DFT results

ωB97X-V gives the product-side complex in the gas-phase protolytic ligand exchange WH3F3 + H2 → WH4F2 + HF (spin multiplicity 1) a total Hirshfeld charge on the first reactant's atoms of -0.14 e.
ωB97X-D3(BJ) gives the reactant complex of the gas-phase oxidative addition MoCp(CO)(NO) + HBr → MoHCpBr(CO)(NO) (spin multiplicity 1) a total Hirshfeld charge on the first reactant's atoms of -0.19 e.